First-principles data

[DFT-PBEsol] orthorhombic CuAlNBr (I2_12_12_1): heat of formation = -0.59 eV/atom
[DFT-PBE] orthorhombic Co3Ni5B4 (Amm2), under an applied pressure of 4 GPa: magnetization M = 0.14 μB per atom
[DFT-PBEsol] CoCl2, sheet: average distance from each atom to its closest neighbor = 2.383 Å, thickness excluding van der Waals radii = 2.685 Å, length of lattice vector a = 3.409 Å, mean distance d_avg of the 3 nearest atoms from the Cl site = 2.383 Å
[HSE06@PBE] orthorhombic Ge5Si (Imm2), (001) plane strained biaxially by +0.75%: calculated min. direct gap = 1.023 eV
[DFT-PBE] Ag3In4Sb (Pm): heat of formation = 0.04 eV/atom
[SCAN] trigonal ordered Si0.5Ge0.375Sn0.125 (P3m1) (remark: doubtful: it includes the strain energy of another functional's geometry): heat of formation = 0.09 eV/atom
[HSE06@PBE] LiICl2 (R-3m), at 4.5 GPa: calculated min. direct gap = 2.772 eV
[rev-vdW-DF2] tetragonal W4PCl (P4mm): D(E) averaged from about 0.2 eV below to about 0.2 eV above EF = 0.686 states/eV per atom
[PET-MAD-S 1.6+D3(BJ) (machine-learned potential)] rhombohedral Y2Sc3Al2N7 (R3m), (0001) plane strained biaxially by +1%: volume per atom = 11.4 Å³/atom
[DFT (LDA)] trigonal Ge2BiGaTe5 (P3m1), P3m1-ordered, unlike-pair fraction 40%: D(E) averaged from about 0.4 eV below to about 0.4 eV above EF = 0.334 states/eV per atom
[rSCAN] monoclinic SnGe2SiO8 (Pm), uniaxial [010] strain of -4.5%: calculated min. direct gap = 2.793 eV
[PET-MAD-S 1.6 (machine-learned potential)] monoclinic In2Ga2As3Sb (Pm): G_VRH = 29.92 GPa, E_Hill = 75.79 GPa